Calculations on cobalt incorporated on the copper sublattice in Pd7Cu [#225] (sublattice concentration 1/4) with optB86b-vdW (remark: doubtful) yield a density of states within about 0.4 eV of the Fermi energy of 1.394 states/eV per atom and a net magnetic moment of the simulation cell (spin only) of 6.287 μ_B. Calculations on manganese incorporated on the copper sublattice in Ru3CuAl6 [#5] (sublattice concentration 1/4) with r²SCAN yield a density of states within about 0.4 eV of the Fermi energy of 0.325 states/eV per atom. With r²SCAN, we obtain for a neutral missing arsenic atom (site 2 of 2) in In4NAs3 [#38] (supercell size: 32 atoms) a density of states within about 0.4 eV of the Fermi energy of 0.097 states/eV per atom. Calculations on V substituting for Mo in MoFeGa [P-62m] (1 in 9) with SCAN+rVV10 (remark: doubtful: the average over energy may be far from the value at the Fermi level itself, and can even change the other way) yield a density of states within about 0.4 eV of the Fermi energy of 0.491 states/eV per atom. With PBEsol, we obtain for Li substituting for Al (8-fold site) in Pd5Al3 [Pbam] (1 in 12) a density of states within about 0.4 eV of the Fermi energy of 0.284 states/eV per atom. With HSEsol, we obtain for indium incorporated on the silicon sublattice (next to 4 Mo, 6 Si and 2 W) in W2TiMoSi4 [#25] (sublattice concentration 1/16) a density of states within about 0.4 eV of the Fermi energy of 0.354 states/eV per atom. With PBEsol, we obtain for TaRu2 [#141] a density of states within about 0.4 eV of the Fermi energy of 0.922 states/eV per atom. With PBEsol, we obtain for hafnium incorporated on the vanadium sublattice in A15 V3Pd (sublattice concentration 1/24) a density of states within about 0.4 eV of the Fermi energy of 1.290 states/eV per atom.